{"compound": "reaction N2H4* → NH2NH* + H* on Ru(0001) precovered with 0.6 cymene per nm²", "system": "1.59 nm² cell, cymene: p-cymene", "method": "harmonic transition-state theory on r²SCAN+rVV10//rev-vdW-DF2", "remark": "the same calculation in rev-vdW-DF2 missed its lab check on clean surfaces' barriers; any barrier to entering the layer is left out", "log10(sr) at 300 °C, with sr the reactive sticking coefficient without blocking by the layer": 0.0}
{"compound": "reaction Cu(acac)2* → Cu(CH3C(O)CHC(CH2)O)(acac)* + H* on Al-terminated θ-CuAl2(001) precovered with 1.1 acac per nm²", "system": "1.83 nm² cell, acac: acetylacetonate", "method": "harmonic transition-state theory on RPBE//rev-vdW-DF2", "remark": "may be too fast, as any rise to the separated fragments isn't counted", "log10(sr) at 300 °C, with sr the reactive sticking coefficient without blocking by the layer": -0.3}
{"compound": "reaction Ir(MeCp)(cod)* → Ir(cyclo[CCH2CH2CHCHCH2CH2CH])(MeCp)* + H* on Ir(111) precovered with 0.6 (MeCp) per nm²", "system": "1.61 nm² cell, cod: 1,5-cyclooctadiene", "method": "harmonic transition-state theory on rev-vdW-DF2", "remark": "this method missed its lab check on clean surfaces' barriers; any barrier to entering the layer is left out; may be too fast, as any rise to the separated fragments isn't counted", "log10(sr) at 300 °C, with sr the reactive sticking coefficient without blocking by the layer": -0.1}
{"compound": "reaction Mo(PhEt)2* → Mo(PhEt)* + PhEt* on Mo(110) precovered with 9.1 H per nm²", "system": "1.75 nm² cell, PhEt: ethylbenzene", "method": "harmonic transition-state theory on optB88-vdW//rev-vdW-DF2", "remark": "the same calculation in rev-vdW-DF2 missed its lab check on clean surfaces' barriers; the path may rise further; any barrier to entering the layer is left out; only an estimate, as no saddle converged; may be too fast, as any rise to the separated fragments isn't counted", "log10(sr) at 300 °C, with sr the reactive sticking coefficient without blocking by the layer": -0.2}
{"compound": "reaction AlH3(N(CH3)3)* → AlH3* + N(CH3)3* on Al/Ni-terminated NiAl(110) precovered with 22.4 Ni per nm²", "system": "supercell area of 0.94 nm²", "method": "harmonic transition-state theory on r²SCAN+rVV10//rev-vdW-DF2", "remark": "the same calculation in rev-vdW-DF2 missed its lab check on clean surfaces' barriers; the barrier may be far too high, as the path may not begin at the reactant's lowest pose; may include the slab's own magnetism; only an estimate, as no saddle converged; may be too fast, as any rise to the separated fragments isn't counted", "log10 of the reaction probability per gas-surface collision at 300 °C": 0.0}
{"compound": "reaction Rh(acac)3* → Rh(CH3C(O)CHC(CH2)O)(acac)2* + H* on Rh(111) precovered with 3.8 CO per nm²", "system": "1.57 nm² cell, acac: acetylacetonate", "method": "harmonic transition-state theory on optB88-vdW//rev-vdW-DF2", "remark": "the same calculation in rev-vdW-DF2 missed its lab check on clean surfaces' barriers; the barrier may be too high, as the path starts above the reactants' lowest state; any barrier to entering the layer is left out; may be too fast, as any rise to the separated fragments isn't counted", "log10(sr) at 300 °C, with sr the reactive sticking coefficient without blocking by the layer": 0.0}
{"compound": "the reaction Si3H8* → SiH3SiH2* + SiH3* on Ni/Si-terminated NiSi(010) (axes b < a < c)", "method": "harmonic transition-state theory on RPBE//rev-vdW-DF2", "log10 of the reaction probability per gas-surface collision at 300 °C": -9.5}
{"compound": "AlH(CH3)F(a) → AlH(CH3)(a) + F(a) on IrAl(110)-Al/Ir", "method": "harmonic transition-state theory on r²SCAN+rVV10//rev-vdW-DF2", "remark": "the same calculation in rev-vdW-DF2 missed its lab check on barriers; the saddle has no imaginary mode on a rigid slab", "log10 of the reaction probability per gas-surface collision at 300 °C": 0.0}
{"compound": "SiH3F(ads) → SiH2F(ads) + H(ads) on hexagonal MoSi2(10-11) (Si termination)", "method": "harmonic transition-state theory on RPBE//rev-vdW-DF2", "remark": "the saddle is mainly another motion than the bond's breaking", "log10 of the reaction probability per gas-surface collision at 300 °C": -6.9}